crystal & space group & system & method & remark & result & measured \\
\hline
Mg$_{4}$SnSiO$_{8}$ & F$\bar{4}$3m & - & PBEsol & - & Hill shear modulus 81.33 GPa; E$_{VRH}$ 208.7 GPa; Γ-point frequency of the computational cell's topmost phonon branch 777.9 cm-1; mixing energy relative to Mg$_{2}$SiO$_{4}$ and Mg$_{2}$SnO$_{4}$ in the Fd$\bar{3}$m structure 30.84 meV per atom; isotropic Poisson ratio (VRH) 0.283; polycrystalline longitudinal sound velocity 7.963 km s⁻¹ & - \\
Cs2TlGaCl6 & Fm-3m & - & GW (G0W0 from r2SCAN) & - & calculated minimum direct band gap 5.423 eV & - \\
InGa$_{4}$P$_{3}$Sb$_{2}$ & R3m & +3% biaxial strain in the (0001) plane & PET-OMAD-S+D3(BJ) (machine-learned potential) & without LO-TO splitting & maximum zone-center phonon frequency (no LO-TO splitting) 356 cm-1 & - \\
WMo & Cmmm & - & PBEsol & - & bulk resistivity at room temperature 5.2 μΩ·cm & - \\
MgSn$_{2}$Sb$_{2}$ & Cmc2$_{1}$ & - & HSE06 & - & calculated E$_{gap}$ 0.00 eV & - \\
MgPtCuTl & F$\bar{4}$3m & - & PBEsol+SOC & - & DOS near E$_{F}$ (about ±0.2 eV) 0.313 states/eV per atom; mean Fermi speed 10.38 10⁵ m/s; stiffness matrix element C11 114.1 GPa; stiffness matrix element C12 119.2 GPa; stiffness matrix element C44 55.61 GPa & - \\
PdZn$_{3}$ & Cmcm & - & AM05 & - & calculated E$_{gap}$ 0.00 eV & - \\
Ba2AgAuSb2 & Pc & -0.5% uniaxial strain along [100] & r2SCAN & doubtful: the gap is so narrow that the bands may be crossed or inverted & calculated minimum direct band gap 0.224 eV & - \\
cubic BaSi$_{2}$ & - & - & PBEsol & - & E$_{form}$ -0.43 eV/atom & BaSi2 (Pnma): formation enthalpy = -36.6 kcal/mol, or -0.529 eV/atom (298 K) \\
B2 TiCo & Pm-3m & +6.75% shear strain between [001] and [110] & MEAM (force field) & - & strain energy per atom 22.27 meV per atom; shear stress component 8.493 GPa & - \\
Zr$_{2}$Ti$_{3}$WC$_{6}$ & P4/mmm & - & PBEsol & - & E$_{form}$ -0.71 eV/atom & - \\
NaInP2Se3S3 & P1 & - & rev-vdW-DF2 & - & calculated minimum direct band gap 1.787 eV & - \\